beta-gallium oxide (C2/m, #12), Al_i, defect charge of +3 / r2SCAN meta-GGA / distance from Al to O (the 2 nearest O): 1.79 Å / stretching force constant between Al and O (the 2 nearest O): 12.0 eV/Å² / distance from Al to O (the 3rd nearest O): 1.83 Å / stretching force constant between Al and O (the 3rd nearest O): 8.6 eV/Å² / distance from Al to O (the 4th nearest O): 1.94 Å / stretching force constant between Al and O (the 4th nearest O): 2.5 eV/Å²